First-principles data

DD-r²SCANH predicts that CaMnCl6 in #5 has a theoretical band gap Eg of 2.76 eV.
HSE06 predicts that Zr4N in #65 has a D(E) averaged from about 0.2 eV below to about 0.2 eV above EF of 0.322 states/eV per atom.
r2SCAN gives Cs2Ac2SeS3 in #6 (uniaxially strained by +1.6% along [100]) an average volume per atom of 36.5 Å^3/atom.
PBEsol predicts that Cd3Zn2STe4 in #8 (biaxial ε∥ = -3.6%, (010) plane) (remark: without LO-TO splitting) has a top zone-centre optical mode of 307 cm⁻¹.
HSE06+D3(BJ) predicts that I8BrCl3 in #1 (biaxial ε∥ = -2.25%, (100) plane) has a minimum optical phonon frequency ω_min at the Γ point (imaginary modes negative) of 15.12 cm⁻¹.
optPBE-vdW gives CaPtAu2 in #123 a ΘD (elastic) of 190.2 K.
GLLB-SC gives TiSe2Cl2 in #2 a theoretical band gap Eg of 1.46 eV.
PBEsol predicts that Ga2GeSe in #122 has a bulk modulus B of 57 GPa.
TM predicts that NbPd2 in #71 (P = 2 GPa) has a D(E) averaged from about 0.2 eV below to about 0.2 eV above EF of 0.611 states/eV per atom and an average vF of 5.551 10⁵ m/s.
HSE06 predicts that In4Ga3N7 in R3m has a theoretical band gap Eg of 1.04 eV.
r2SCAN predicts that BeCd4S5 in #119 (remark: without LO-TO splitting) has a top zone-centre optical mode of 507 cm⁻¹.
LDA gives cadmium hafnate in #148 a theoretical band gap Eg of 3.13 eV.